With rVV10, we obtain for neutral antisite Pt on the Zr sublattice (site 1 of 3) in PtZr$_3$S$_4$Te$_4$ (space group #6) (24-atom cell, from the pure elements) a formation energy of 3.1 eV.

With PBEsol, we obtain for a neutral vacant Zn site in Al$_2$ZnSe$_4$ (space group #82) (35-atom cell, from the pure elements) (remark: doubtful: it includes the strain energy of another functional's geometry) a formation energy of 3.3 eV.

Calculations on a neutral Co interstitial in Ni$_3$CoSi$_8$ (space group #47) (24-atom cell, from the pure elements) with PBE (remark: doubtful: it includes the strain energy of another functional's geometry) yield a formation energy of 0.5 eV.

Calculations on a neutral vacant Ga site in MgGaInO$_4$ (space group #160) (28-atom cell, from the pure elements) with LDA yield a formation energy of 9.7 eV.

Calculations on a neutral vacant Pb site in B1 PbSe (32-atom cell, Se-rich) with rev-vdW-DF2 (remark: doubtful) yield a formation energy of 1.4 eV.

Calculations on a neutral vacant P site (site 2 of 2) in ordered AlP$_{0.75}$As$_{0.25}$ (space group #38) (under -1.2% of biaxial strain in the (001) plane, 32-atom cell, from the pure elements) with PBE+D3 (remark: doubtful: it includes the strain energy of another functional's geometry) yield a formation energy of 4.1 eV.

With LDA, we obtain for a neutral Sn-on-Ge antisite (next to 4 Ge) in SnGe3 (space group P-4m2) (32-atom cell, Ge-rich) a formation energy of -0.2 eV.

With r2SCAN, we obtain for neutral antisite As on the In sublattice in CuPt-ordered In$_{0.5}$Ga$_{0.5}$As (space group #160) (28-atom cell, from the pure elements) (remark: doubtful) a formation energy of 1.8 eV.

With MACE-MPA-0 (machine-learned potential), we obtain for a neutral vacant Ga site (next to 1 Ga and 3 Te) in a sheet of Ga$_6$Te$_3$SeS$_2$ (36-atom cell, from the pure elements) a formation energy of 1.6 eV.

With PBE, we obtain for a neutral interstitial H atom in alpha-Rh$_2$O$_3$ (40-atom cell, O-rich) a formation energy of 1.1 eV.

With r2SCAN, we obtain for a neutral vacant O site (next to 1 Sn and 1 Zr) in SnZrBa$_3$O$_7$ (space group #107) (24-atom cell, from the pure elements) (remark: doubtful: it includes the strain energy of another functional's geometry) a formation energy of 5.1 eV.

With MACE-MPA-0 (machine-learned potential), we obtain for a neutral interstitial H atom in MgKP (space group #67) (under -4.5% of biaxial strain in the (110) plane (on the ordered crystal's own axes), 24-atom cell, from the pure elements) a formation energy of 0.7 eV.

Calculations on a neutral interstitial Cu atom in Al$_6$GaAs$_5$Sb$_2$ (space group #8) (42-atom cell, from the pure elements) with PET-OMAD-S (machine-learned potential) yield a formation energy of 0.9 eV.

Calculations on neutral antisite Pb on the Ag sublattice (3-fold site) in Pb$_2$Ag$_5$O$_6$ (space group #162) (26-atom cell, from the pure elements) with PET-OMat-S (machine-learned potential) yield a formation energy of -0.9 eV.

Calculations on a neutral vacant S site in a sheet of ordered SnSe$_{0.5}$S$_{1.5}$ (36-atom cell, from the pure elements) with PET-OMat-S (machine-learned potential) yield a formation energy of 1.4 eV.

Calculations on a neutral Sc interstitial in ScCuBa$_2$O$_4$ (space group #123) (32-atom cell, from the pure elements) with PBE (remark: doubtful: it includes the strain energy of another functional's geometry) yield a formation energy of 1.3 eV.

With PBEsol, we obtain for a neutral vacant O site (site 2 of 2) in Nb$_2$ScLaO$_8$ (space group #82) (24-atom cell, from the pure elements) (remark: doubtful: it includes the strain energy of another functional's geometry) a formation energy of 5.5 eV.

Calculations on a neutral vacant Sn site (site 2 of 3) in ordered Sn$_{0.375}$Ge$_{0.625}$ (space group #156) (32-atom cell, Sn-rich) with PBEsol (remark: doubtful) yield a formation energy of 2.2 eV.

With MACE-MPA-0 (machine-learned potential), we obtain for a neutral vacant Te site (site 1 of 5) in Ge$_6$SeTe$_5$ (space group #8) (36-atom cell, from the pure elements) a formation energy of 2.1 eV.

With PBEsol, we obtain for a neutral vacant Se site in a sheet of ordered GaSe$_{0.5}$S$_{0.5}$ (32-atom cell, from the pure elements) a formation energy of 2.7 eV.

Calculations on neutral antisite W on the Hf sublattice (site 2 of 2) in W$_3$Hf$_3$C$_5$ (space group #8) (33-atom cell, from the pure elements) with r2SCAN yield a formation energy of 2.6 eV.

Calculations on a neutral interstitial N atom in fcc Ru (27-atom cell, from the pure elements) with PBEsol yield a formation energy of 0.2 eV.

With PBEsol+D3(BJ), we obtain for a neutral vacant Sb site in BiSbS$_3$ (space group #2) (30-atom cell, from the pure elements) (remark: doubtful: it includes the strain energy of another functional's geometry) a formation energy of 3.0 eV.

Calculations on a neutral C interstitial in HfNbW2C3 (space group R3m) (28-atom cell, from the pure elements) with r2SCAN yield a formation energy of -0.2 eV.

Calculations on a neutral Si-on-C antisite (site 5 of 5) in TaSi4C5 (space group R3m) (40-atom cell, from the pure elements) with MACE-MPA-0 (machine-learned potential) yield a formation energy of 3.1 eV.

Calculations on neutral antisite S on the Mo sublattice in VMoS$_3$Te (space group #156) (24-atom cell, from the pure elements) with PBE (remark: doubtful: it includes the strain energy of another functional's geometry) yield a formation energy of 4.1 eV.

Calculations on a neutral vacant Ge site (site 2 of 2) in ordered Ge$_{0.375}$Si$_{0.625}$ (space group #38) (32-atom cell, Si-rich) with PBE (remark: doubtful: it includes the strain energy of another functional's geometry) yield a formation energy of 2.4 eV.

Calculations on a neutral vacant Al site (next to 10 Al, 1 Cu and 1 Ta) in Al$_{10}$CuTa (space group #2) (36-atom cell, from the pure elements) with r2SCAN (remark: doubtful: it includes the strain energy of another functional's geometry) yield a formation energy of 0.6 eV.

Calculations on neutral antisite S on the Se sublattice (site 1 of 2) in ordered NbS$_{1.5}$Se$_{0.5}$ (space group #156) (36-atom cell, from the pure elements) with MACE-MPA-0 (machine-learned potential) (remark: doubtful: it includes the strain energy of another functional's geometry) yield a formation energy of -0.4 eV.

With PBEsol, we obtain for a neutral vacant Ge site (site 4 of 6) in SnSi$_5$Ge$_6$ (space group #156) (36-atom cell, from the pure elements) (remark: doubtful: it includes the strain energy of another functional's geometry) a formation energy of 2.8 eV.

With MACE-MPA-0 (machine-learned potential), we obtain for a neutral Ge-on-Sn antisite in Sn2GeSi5 (space group Cmm2) (32-atom cell, from the pure elements) a formation energy of -0.2 eV.

With PET-OMat-S (machine-learned potential), we obtain for a neutral vacant Na site in CdNaSb (space group #62) (24-atom cell, from the pure elements) a formation energy of 1.2 eV.